DFT results

Al3CuPt4 (P2/m) by EAM (force field) (remark: doubtful: it relaxed to a cell whose proportions differ from the given one's by over 8%) → isotropic shear modulus μ (Hill approximation) 51.22 GPa, VRH Young's modulus 140.7 GPa, isotropic Poisson ratio (VRH) 0.373, polycrystalline longitudinal sound velocity 4.383 km/s, vt (polycrystal) 1.973 km/s, Debye temperature from elastic constants 271.1 K
MnBaO3 (P-3m1) by SevenNet-0 (machine-learned potential) (remark: not the ground state) → isotropic shear modulus μ (Hill approximation) 27.83 GPa, VRH Young's modulus 76.62 GPa, elastic modulus C11 165.5 GPa, elastic modulus C12 92.23 GPa, elastic modulus C13 52.63 GPa, elastic modulus C33 207.5 GPa
P2-type CoNaO2 by AM05 → isotropic shear modulus μ (Hill approximation) 87.70 GPa, VRH Young's modulus 220.5 GPa, elastic modulus C11 310.7 GPa, elastic modulus C12 95.54 GPa, elastic modulus C13 76.59 GPa
ZrNa2TeO6 (R-3) by MACE-MPA-0 (machine-learned potential) → isotropic shear modulus μ (Hill approximation) 59.12 GPa, VRH Young's modulus 151.6 GPa, elastic modulus C11 223.1 GPa, elastic modulus C12 65.94 GPa, elastic modulus C13 70.58 GPa, elastic modulus C33 188.3 GPa
SnAu5Mg (P4/mmm) by PET-OMat-S (machine-learned potential) → isotropic shear modulus μ (Hill approximation) 15.08 GPa, VRH Young's modulus 42.83 GPa, elastic modulus C11 103.7 GPa, elastic modulus C12 82.83 GPa, elastic modulus C13 80.88 GPa, elastic modulus C33 105.8 GPa
NaGeP (P63mc) by PET-MAD-S 1.6 (machine-learned potential) → isotropic shear modulus μ (Hill approximation) 28.72 GPa, VRH Young's modulus 70.44 GPa, elastic modulus C11 103.9 GPa, elastic modulus C12 24.32 GPa, elastic modulus C13 18.98 GPa, elastic modulus C33 64.64 GPa
CuAg8 (C2/m) by PET-OMat-S (machine-learned potential) → isotropic shear modulus μ (Hill approximation) 22.62 GPa, VRH Young's modulus 62.59 GPa, isotropic Poisson ratio (VRH) 0.383, polycrystalline longitudinal sound velocity 3.469 km/s, vt (polycrystal) 1.508 km/s, Debye temperature from elastic constants 196.5 K
SnHgCu2SeTe3 (Cm) by SevenNet-0 (machine-learned potential) → isotropic shear modulus μ (Hill approximation) 10.43 GPa, VRH Young's modulus 29.07 GPa, isotropic Poisson ratio (VRH) 0.394, polycrystalline longitudinal sound velocity 3.068 km/s, vt (polycrystal) 1.284 km/s, Debye temperature from elastic constants 139.4 K
Cu5Ag2Ni (Pmmm) by PET-OMat-S (machine-learned potential) → isotropic shear modulus μ (Hill approximation) 41.44 GPa, VRH Young's modulus 112.4 GPa, isotropic Poisson ratio (VRH) 0.356, polycrystalline longitudinal sound velocity 4.462 km/s, vt (polycrystal) 2.111 km/s, Debye temperature from elastic constants 299.1 K
W3Mo3Ni2 (P4mm) by MACE-MPA-0 (machine-learned potential) → isotropic shear modulus μ (Hill approximation) 67.18 GPa, VRH Young's modulus 186.6 GPa, elastic modulus C11 333.9 GPa, elastic modulus C12 248.4 GPa, elastic modulus C13 252.5 GPa, elastic modulus C33 336.0 GPa
AlAuTe2 (I-42d) by optPBE-vdW → isotropic shear modulus μ (Hill approximation) 17.32 GPa, VRH Young's modulus 46.36 GPa, elastic modulus C11 63.01 GPa, elastic modulus C12 39.99 GPa, elastic modulus C13 40.68 GPa, elastic modulus C33 60.23 GPa
RbCoO2 (P63/mmc) by PET-OMat-S (machine-learned potential) → isotropic shear modulus μ (Hill approximation) 85.04 GPa, VRH Young's modulus 200.5 GPa, elastic modulus C11 257.2 GPa, elastic modulus C12 24.47 GPa, elastic modulus C13 25.01 GPa, elastic modulus C33 273.0 GPa
Cd3P2O8 (P-1) by MACE-MPA-0 (machine-learned potential) → isotropic shear modulus μ (Hill approximation) 20.71 GPa, VRH Young's modulus 55.49 GPa, isotropic Poisson ratio (VRH) 0.340, polycrystalline longitudinal sound velocity 4.204 km/s, vt (polycrystal) 2.072 km/s, Debye temperature from elastic constants 287.7 K
W5Ti (C2/m) by PET-OMAD-S (machine-learned potential) → isotropic shear modulus μ (Hill approximation) 98.36 GPa, VRH Young's modulus 261.4 GPa, isotropic Poisson ratio (VRH) 0.329, polycrystalline longitudinal sound velocity 4.745 km/s, vt (polycrystal) 2.397 km/s, Debye temperature from elastic constants 320.0 K
Cs2PdTe2 (Immm) by SevenNet-l3i5+D3(BJ) (machine-learned potential) → isotropic shear modulus μ (Hill approximation) 6.87 GPa, VRH Young's modulus 18.77 GPa, isotropic Poisson ratio (VRH) 0.365, polycrystalline longitudinal sound velocity 2.417 km/s, vt (polycrystal) 1.114 km/s, Debye temperature from elastic constants 111.5 K
Pt5La2Si2 (P4/mmm), on the lattice of Y2Pt5Si2 by r²SCAN → isotropic shear modulus μ (Hill approximation) 55.47 GPa, VRH Young's modulus 152.9 GPa, elastic modulus C11 266.1 GPa, elastic modulus C12 163.3 GPa, elastic modulus C13 184.3 GPa, elastic modulus C33 295.5 GPa
Tl3Ti2 (Fdd2) by PET-OMat-S (machine-learned potential) → isotropic shear modulus μ (Hill approximation) 23.08 GPa, VRH Young's modulus 61.84 GPa, isotropic Poisson ratio (VRH) 0.340, polycrystalline longitudinal sound velocity 2.986 km/s, vt (polycrystal) 1.472 km/s, Debye temperature from elastic constants 175.3 K
Bi4InSe7 (P-3m1) by GFN1-xTB (tight binding) → isotropic shear modulus μ (Hill approximation) 15.70 GPa, VRH Young's modulus 42.19 GPa, elastic modulus C11 78.86 GPa, elastic modulus C12 33.38 GPa, elastic modulus C13 35.02 GPa, elastic modulus C33 49.94 GPa
GaInZn4O7 (P63/mmc) by MACE-MPA-0+D3(BJ) (machine-learned potential) → isotropic shear modulus μ (Hill approximation) 46.61 GPa, VRH Young's modulus 126.2 GPa, elastic modulus C11 208.4 GPa, elastic modulus C12 122.5 GPa, elastic modulus C13 99.79 GPa, elastic modulus C33 235.9 GPa
PdPt2Fe8Mn (Amm2) by MACE-MPA-0 (machine-learned potential) (remark: not the ground state) → isotropic shear modulus μ (Hill approximation) 49.86 GPa, VRH Young's modulus 134.8 GPa, isotropic Poisson ratio (VRH) 0.351, polycrystalline longitudinal sound velocity 4.547 km/s, vt (polycrystal) 2.176 km/s, Debye temperature from elastic constants 308.9 K
TaGaBa2O6 (Fm-3m) by SevenNet-l3i5 (machine-learned potential) → isotropic shear modulus μ (Hill approximation) 79.73 GPa, VRH Young's modulus 202.9 GPa, isotropic Poisson ratio (VRH) 0.272, polycrystalline longitudinal sound velocity 5.786 km/s, vt (polycrystal) 3.237 km/s, Debye temperature from elastic constants 449.9 K
Ru5Mo (Cmmm) by SevenNet-l3i5 (machine-learned potential) → isotropic shear modulus μ (Hill approximation) 88.51 GPa, VRH Young's modulus 243.0 GPa, isotropic Poisson ratio (VRH) 0.373, polycrystalline longitudinal sound velocity 6.120 km/s, vt (polycrystal) 2.754 km/s, Debye temperature from elastic constants 381.4 K
Na2Mo2O7 (P-1) by SevenNet-0 (machine-learned potential) → isotropic shear modulus μ (Hill approximation) 11.73 GPa, VRH Young's modulus 32.11 GPa, isotropic Poisson ratio (VRH) 0.369, polycrystalline longitudinal sound velocity 4.014 km/s, vt (polycrystal) 1.831 km/s, Debye temperature from elastic constants 248.6 K
ordered ScTe0.75Se0.25 (Pm-3m), Imma order with 50% unlike pairs by PET-MAD-S 1.6 (machine-learned potential) → isotropic shear modulus μ (Hill approximation) 31.98 GPa, VRH Young's modulus 83.49 GPa, frequency of the highest optical mode at Γ in the computed cell 226.0 cm-1, ΔE vs. Cmmm order 40.92 meV/atom, isotropic Poisson ratio (VRH) 0.305, polycrystalline longitudinal sound velocity 4.559 km/s